crystal  case  theory  remark  result
SiO$_2$/Si$_{0.75}$Ge$_{0.25}$(001) interface with the Si$_{0.75}$Ge$_{0.25}$ strained to Si  Si dangling bond (backed by two Si and one Ge, a model of the Pb1 centre) near the interface, 1.0 Å into the Si0.75Ge0.25 from interface 1, total charge 0, reaction: Si• + HF → Si-F + H  r²SCAN+rVV10  one path at one site in one model; a route with other bond changes is lower; an end point may not be fully relaxed; more than one step, with one saddle converged; not checked against measurements  reverse barrier 1.12 eV
dangling bond on an N atom bonded to two Si, near Si$_3$N$_4$/polar-GaN interfaces  2.4 Å into the amorphous Si3N4 from interface 2, the N face, (000-1), of GaN against Si3N4, total charge +1, reaction: N-H + H on an anion → bare N + H2  HSE06  one path at one site in one model; the atom ends bonded to another, not bare; not checked against measurements  reverse barrier 1.04 eV; reaction energy (final less initial state) 2.11 eV
clean GaN(10$\bar{1}$0) surface  etch step *GaCl + Cl2(g) → *GaCl-Cl + Cl (on 1 N) (Cl2 splitting its Cl-Cl bond; once the site has reacted with 1 Cl2), periodic surface cell, 0.99 nm² in area  ωB97M-V//r²SCAN+rVV10  not checked against measurements; a barrierless path may exist; a higher saddle may lie on the way; a lower path may exist; other bonds change too; the product is barely a minimum; the product isn't quite the equation's; the saddle covers only a later part of the step; the saddle covers only part of the step  reverse barrier 0.04 eV
Si(111) with a full layer of Cl, one on each top Si atom  etch step F(g) → F (on its neighbour Si), with the surface's Si-Si parted (the first reaction of F• near the Si-Si back bond of (*Si)2SiCl2; once the site has reacted with 1 Cl2), periodic surface cell, 1.15 nm² in area  r²SCAN+rVV10  this method missed its lab check on barriers; a barrierless path may exist; an adsorbed atom starts beneath the surface; another bond may react more easily; includes the strain of a crowded layer; its electronic state is in doubt; semilocal DFT tends to lower or remove radicals' barriers; the etchant has already bound at the start; the saddle covers only part of the step; the saddle may be that of another motion  reverse barrier 1.20 eV
β-Si$_3$N$_4$(0001), surface coverage 6.0 NH$_2$ nm⁻² and 6.0 NH nm⁻²  reaction N-SiH2Cl* + N2H4 → N-SiH2(NHNH2)* + HCl (co-reactant's ligand exchange; following N-H* + SiH2Cl2 → N-SiH2Cl* + HCl; the grafted Si is bonded to one NH of the surface), slab model with a 1.50 nm² lateral cell  rev-vdW-DF2//r²SCAN+rVV10  r2SCAN+rVV10 missed its lab check on barriers; other bonds change too  reverse barrier (from the adsorbed products) 0.60 eV; overall barrier (largest rise from any state to a later one, desorption included) 0.99 eV
H-covered Ge(110)  reaction SnH4(g) + H* → SnH3* + H2(g) (exchange with a surface group; the two bonds swap partners) at a surface Ge atom, 1.36 nm² cell  ωB97M-V//r²SCAN+rVV10 with a CCSD(T) cluster correction  not checked against measurements; other bonds change too; the product isn't quite the equation's  reverse barrier (from the adsorbed products) 1.71 eV
oxygen vacancy (V_O) close to the interface between amorphous SiO$_2$ and amorphous InGaZnO$_4$  3.1 Å into the amorphous InGaZnO4 from interface 2, total charge +2, reaction: H in the O vacancy + H on a nearby anion → the vacancy + H2  r2SCAN  one path at one site in one model; the H2 is bound to the site; the end is hardly a minimum; not checked against measurements  reverse barrier 0.01 eV
an O vacancy near the interface of SiO2 on the polar faces of GaN  1.2 Å into the amorphous SiO2 from interface 1, the Ga face, (0001), of GaN against SiO2, total charge +1, reaction: H in the O vacancy → the vacancy + H on a nearby anion  r2SCAN  one path at one site in one model; the products have a lower arrangement; not checked against measurements  reverse barrier 1.40 eV; reaction energy (final less initial state) 1.01 eV
α-cristobalite SiO$_2$(101) surface with a single-silanol density of 4.9 nm⁻²  reaction O-GaMe2* → O-Ga(CH2)* + CH4 (hydrogen transfer between ligands; following O-H* + GaMe3 → O-GaMe2* + CH4; the grafted Ga is bonded to one O and one OH of the surface), slab model with a 1.63 nm² lateral cell  rev-vdW-DF2//r²SCAN+rVV10  not checked against measurements; a lower path may exist; other bonds change too  reverse barrier (from the adsorbed products) 4.04 eV
Si dangling bond (backed by two Si and one O) near the interface of SiO2 on Si(001) (model 3)  0.7 Å into the Si from interface 2, total charge +1, reaction: Si-H → bare Si + H in a nearby bond  r2SCAN  one path at one site in one model; the same calculation in HSE06 missed its lab check  reverse barrier 0.71 eV
an O vacancy near the interface of amorphous Al2O3 on amorphous In3GaZn2O8  0.6 Å into the amorphous In3GaZn2O8 from interface 2, total charge +2, reaction: H in the O vacancy + H on a nearby anion → the vacancy + H2  HISS  one path at one site in one model; the end is hardly a minimum; not checked against measurements  reverse barrier 0.02 eV
oxygen vacancy (V_O) close to the interface between amorphous HfO$_2$ and amorphous InGa$_3$Zn$_2$O$_8$  0.1 Å into the amorphous HfO2 from interface 2, total charge +2, reaction: H in the O vacancy + H on a nearby anion → the vacancy + H2  HISS  one path at one site in one model; an end point may not be fully relaxed; the end is hardly a minimum; not checked against measurements  reverse barrier 0.01 eV
amorphous Si$_2$N$_2$O with 1.7 × 10¹⁴ NH$_2$/cm², 3.4 × 10¹⁴ OH/cm² and 3.4 × 10¹⁴ NH/cm²  etch step (*O)SiF3 + HF(g) → *OH + SiF4(g) (HF breaking the last Si-O back bond; once the site has reacted with 2 HF; the site also has a dative bond to *NH2), at the Si that starts bonded to F at 1.64, F at 1.64, F at 1.67, N at 1.75 and O at 1.77 Å, whose 1.77 Å bond breaks, 1.18 nm² cell  HSE06-D3(BJ)//r²SCAN+rVV10  r2SCAN+rVV10 missed its lab check on barriers; a higher saddle may lie on the way; its edge-sharing tetrahedra may be unusually reactive; one patch of a glass that a learned potential made; one site of one small amorphous model; other bonds change too; the reference surface relaxed to a lower form; the saddle covers only a later part of the step; the saddle covers only part of the step; the surface is metastable, as it has a lower form  reverse barrier (from the adsorbed products) 1.72 eV
oxygen vacancy (V_O) close to the interface between amorphous Al$_2$O$_3$ and amorphous InGaZn$_4$O$_7$  1.3 Å into the amorphous Al2O3 from interface 2, total charge +1, reaction: H in the O vacancy → the vacancy + H on a nearby anion  HSE06  one path at one site in one model; the products have a lower arrangement; not checked against measurements  reverse barrier 0.27 eV; reaction energy (final less initial state) 1.53 eV
Si DB with three O nearest neighbours near the interface of SiO$_2$/4H-SiC, polar faces  4.6 Å into the amorphous SiO2 from interface 1, the Si face, (0001), of 4H-SiC against SiO2, total charge 0, reaction: Si• + HF → Si-F + H  HSE06  one path at one site in one model; the released atom ends up bonded, not free; an end point may not be fully relaxed; more than one step, with one saddle converged; not checked against measurements  reverse barrier 4.05 eV
trivalent Si center back-bonded to two N atoms and one O atom near the Si(001)/Si$_4$O$_5$N$_2$ interface  4.1 Å into the amorphous Si4O5N2 from interface 1, total charge 0, reaction: Si-Cl + H2O → Si-OH + HCl  HISS  one path at one site in one model; an end point may not be fully relaxed; not checked against measurements  reverse barrier 0.84 eV
near-interface N-Ga3 dangling bond for Al$_2$O$_3$ on GaN(0001)  1.1 Å into the GaN from interface 2, the N face, (000-1), of GaN against Al2O3, total charge 0, reaction: N• + H2 → N-H + H  r²SCAN+rVV10  one path at one site in one model; the released atom ends up bonded, not free; a doubtful saddle; no saddle lies above both ends; not checked against measurements  reverse barrier 0.77 eV
an O vacancy near the interface of GeO2 on Ge(001)  0.6 Å into the amorphous GeO2 from interface 1, total charge 0, reaction: Ge-Ge + HF → Ge-F + H-Ge  r2SCAN  one path at one site in one model; the bonds that change differ from those named; may include a change elsewhere in the stack; the products have a lower arrangement; not checked against measurements  reverse barrier 1.65 eV; reaction energy (final less initial state) -0.70 eV
oxygen vacancy (V_O) close to the interface between amorphous Al$_2$O$_3$ and amorphous InGa$_3$Zn$_2$O$_8$  0.3 Å into the amorphous InGa3Zn2O8 from interface 1, total charge 0, reaction: the O vacancy + H2 → 2 H on its cations  HISS  one path at one site in one model; the products have a lower arrangement; not checked against measurements  reverse barrier 0.96 eV; reaction energy (final less initial state) 0.58 eV
otherwise clean Si(001)-2×1, with its top layer of Ge  reaction BH* → B* + H* (decomposition of an adsorbed fragment; the group's H moves to a surface Ge atom that is three or more bonds from its site) bridging neighbouring atoms of two dimers in one row (Ge and Ge), 2.36 nm² cell  rev-vdW-DF2//r²SCAN+rVV10  r2SCAN+rVV10 missed its lab check on barriers; a lower path may exist; a spin crossing wasn't calculated; a state with two lone dangling bonds may have a lower, spin-polarized form; its electronic state is in doubt; the reference surface relaxed to a lower form; the surface rearranged as it relaxed  reverse barrier 0.94 eV
dangling bond on an N atom bonded to two Si, near Si$_3$N$_4$/polar-Al$_{0.25}$Ga$_{0.75}$N interfaces  3.3 Å into the amorphous Si3N4 from interface 2, the N face, (000-1), of Al0.25Ga0.75N against Si3N4, total charge 0, reaction: N• + H2 → N-H + H  r2SCAN  one path at one site in one model; the released atom ends up bonded, not free; more than one step, with one saddle converged; not checked against measurements  reverse barrier 1.73 eV
oxygen vacancy (V_O) close to the interface between amorphous HfO$_2$ and amorphous InGaZnO$_4$  2.0 Å into the amorphous InGaZnO4 from interface 2, total charge +1, reaction: H in the O vacancy → the vacancy + H on a nearby anion  HSE06  one path at one site in one model; not checked against measurements  reverse barrier 1.63 eV
F-terminated m-HfO$_2$($\bar{1}$11) (18.3 F nm⁻²)  etch step *HfF5 + HCl(g) → *HfF5-Cl + H (on 1 F) (HCl splitting its H-Cl bond), periodic surface cell, 1.31 nm² in area  ωB97M-V//r²SCAN+rVV10  not checked against measurements; other bonds change too; the product isn't quite the equation's; the surface is metastable, as it has a lower form  reverse barrier 0.68 eV
Ga DB (As_2O back-bonded) near Al$_2$O$_3$/In$_{0.5}$Ga$_{0.5}$As(001) with cation termination  0.5 Å into the In0.5Ga0.5As from interface 2, the lower cation-terminated (001) face of In0.5Ga0.5As against Al2O3, total charge 0, reaction: Ga• + H2 → Ga-H + H  HSE06  one path at one site in one model; the released atom ends up bonded, not free; not checked against measurements  reverse barrier 0.08 eV
near-interface Si dangling bond (back bonds: 2 Si, 1 O) in a HfO$_2$/SiO$_2$/Si(001) stack  0.5 Å into the Si from interface 4, the lower (001) face of Si against SiO2, total charge 0, reaction: Si-H + H2O → Si-OH + H2  HISS  one path at one site in one model; the products have a lower arrangement; not checked against measurements  reverse barrier 1.53 eV
LaF$_3$ (0001)  ligand transfer F* + Sn(acac)2 → acac* + SnF(acac), which hands acac to a top La atom (originally bonded to 9 F), periodic surface cell, 1.33 nm² in area  ωB97M-V//r²SCAN+rVV10  r2SCAN+rVV10 missed its lab check on barriers; a higher saddle may lie on the way; a lower path may exist; the saddle covers only a later part of the step; the saddle covers only part of the step  reverse barrier (from the adsorbed products) 0.30 eV
near-interface N dangling bond back-bonded to two Si for Si$_2$N$_2$O on Si(001)  4.6 Å into the amorphous Si2N2O from interface 1, total charge 0, reaction: N• + H2 → N-H + H  HSE06  one path at one site in one model; not checked against measurements  reverse barrier 0.52 eV
an O vacancy near the interface of amorphous HfO2 on amorphous In2O3  2.0 Å into the amorphous HfO2 from interface 1, total charge 0, reaction: the O vacancy + H2 → 2 H on its cations  HSE06  one path at one site in one model; the H2 is bound to the site; more than one step, with one saddle converged; not checked against measurements  reverse barrier 1.26 eV
Si DB with Si_2O backbonding near the HfO$_2$/Si(001) interface  0.4 Å into the Si from interface 1, the upper (001) face of Si against HfO2, total charge 0, reaction: Si-H → bare Si + H on a nearby anion  RPBE  one path at one site in one model; the products have a lower arrangement; the same calculation in HSE06 missed its lab check  reverse barrier 0.07 eV; reaction energy (final less initial state) 1.49 eV
chlorinated (0001) surface of α-Al$_2$O$_3$ bearing 5.1 terminal chlorine atoms and 5.1 bridging OH groups per square nanometer  etch step *AlCl + *OH + HF(g) + HF(g) → *AlCl-F + HF(g) + H2O(g) (HF turning OH into H2O, with a second HF as the proton's relay), simulation box with 1.37 nm² in-plane area  HSE06-D3(BJ)//r²SCAN+rVV10  not checked against measurements; the product is barely a minimum  reverse barrier (from the adsorbed products) 0.03 eV
H-covered AlN(0001)  reaction GaCl3(g) + H* → GaCl2* + HCl(g) (exchange with a surface group; the molecule's Cl atom bonds to the surface group's H atom, and the rest of the molecule stays on the surface) at a surface Al atom, H on three top atoms in four, 1.00 nm² cell  HSE06-D3(BJ)//r²SCAN+rVV10  not checked against measurements; other bonds change too  reverse barrier (from the adsorbed products) 1.36 eV
a Ge dangling bond (backed by two Ge and one Si) near the interface of SiO2 on relaxed Si0.25Ge0.75(001)  0.5 Å into the Si0.25Ge0.75 from interface 2, total charge 0, reaction: Ge-H → bare Ge + H in a nearby bond  r2SCAN  one path at one site in one model; the products have a lower arrangement; the same calculation in HSE06 missed its lab check  reverse barrier 0.75 eV; reaction energy (final less initial state) 1.58 eV